First-principles data

Na3SbTe3(100) [P213, no. 198] | DFT (r2SCAN) (remark: perhaps lowered by a distortion) | surface energy γ 0.29 J m⁻²
Ti2ZnGa3 [Cmmm, no. 65] | r²SCAN+DMFT at 600 K with a fixed double counting | relative DMFT spectral weight of the magnetic ions at the poorer gap edge (taken as 0 for no gap or a gap set by a wide band) 0.00 %
Ba5SrO6 [C2/m, no. 12] | DFT (r2SCAN) | enthalpy of formation -2.78 eV per atom
nickel tellurite (NiTeO3) [Pnma, no. 62] | derived from the RPA on the spins' coupling (on r²SCAN+U's orbitals) | absolute RPA energy difference between the ferromagnetic state and the lowest-energy competing magnetic order 23 meV per magnetic atom
Ba3SrN2F2 [Cm, no. 8] | the RPA on the bulk modulus (on r²SCAN's orbitals) | bulk modulus in the random-phase approximation 57.2 GPa
Mn3FeGe2 [Ibam, no. 72] | r²SCAN+DMFT at 600 K with a fixed double counting, paramagnetic | DMFT spectral gap in the paramagnetic state 0.0 eV | equal-time local moment from DMFT 3.53 μB | long-time local moment from DMFT 3.32 μB
Zr4FeRh [I422, no. 97] | DFT (r2SCAN) | enthalpy of formation -0.28 eV per atom
ScSbTe3 [Pnma, no. 62] | hybrid DFT (HSE06) | theoretical minimum vertical gap between the valence and conduction bands 1.18 eV
Ti2MoAl [P4/mmm, no. 123] | DFT (r2SCAN) | energy liberated on incorporation of H2 1.36 eV per molecule | relative mass taken up as H2 in the first step 0.35 %
lithium chromate(V) (Li3CrO4) [Pmn21, no. 31], transition: Curie | HSE06 fit to orders | Curie temperature TC in the mean-field approximation (energy-mapping method, HSE06) 2 K | Curie-Weiss temperature from HSE06 energy mapping 2 K | magnon bandwidth from HSE06 energy mapping 2 meV | spin-wave stiffness D from HSE06 energy mapping 4 meV Å²
Ca2Ta5O9 [P4/mmm, no. 123] | derived from the RPA on formation and cohesion (on r²SCAN's orbitals) | E_form(RPA) normalised by the number of O atoms -4.75 eV
Ca5Co3Si4O16 [P-1, no. 2] | r²SCAN+U (remark: the magnetic order is undecided) | largest atom-resolved magnetic moment 2.64 μB | Js 0.30 T | energy of the lowest non-ferromagnetic order relative to the ferromagnetic state -1 meV per magnetic atom
RbSrBO3 [P213, no. 198] | diffusion Monte Carlo on cohesion (with LDA's fixed nodes, against r²SCAN) | DMC correction to the cohesive energy -0.03 eV per atom
K2Sr3Br8 [C2/m, no. 12] | r²SCAN+rVV10 | theoretical bandgap energy 5.08 eV
orthorhombic SiS2 [Ibam] | DFT (r2SCAN) | theoretical bandgap energy 3.30 eV
NaZr2VF11 [C2/m, no. 12] | r²SCAN+U | largest atom-resolved magnetic moment 2.27 μB | Js 0.00 T | energy of the lowest non-ferromagnetic order relative to the ferromagnetic state -1 meV per magnetic atom
BaCo5As3(021) [Cmcm, no. 63] | DFT (r2SCAN) | work function φ 3.10 eV
Ti3Ni4As4(121) [Immm, no. 71] | DFT (r2SCAN) | surface energy γ 0.96 J m⁻²
NaBaAlH6 [F-43m, no. 216] | DFT (r2SCAN) | theoretical bandgap energy 3.34 eV
Eu3CdO [Pm-3m] | DFT (r2SCAN) | modulus of elasticity in shear 27.1 GPa | E 68 GPa
CaRh2O4(001) [Pnma, no. 62] | r²SCAN+rVV10 | surface energy γ 1.93 J m⁻²
popovite (Cu5O2(AsO4)2) | PET-OMat corrected by r²SCAN, by classical dynamics at 300 K | linear CTE at 300 K (MD, DFT-corrected potential) 11.5 ×10⁻⁶ K⁻¹
CeHf3O8 [P-1, no. 2] | DFT (r2SCAN) | modulus of elasticity in shear 68 GPa | E 173 GPa
BaMn2Ru4O11 [P63mc] | DFT (r2SCAN) | largest atom-resolved magnetic moment 3.49 μB | Js 0.11 T | energy of the lowest non-ferromagnetic order relative to the ferromagnetic state -57 meV per magnetic atom